At the r2SCAN level, La2Rh4SnSb3 [P-4m2] shows a nearest neighbours (Rh–Sb) of 2.58 Å, a nearest neighbours (Rh–Sn) of 2.63 Å and a nearest neighbours (La–Sb) of 3.43 Å.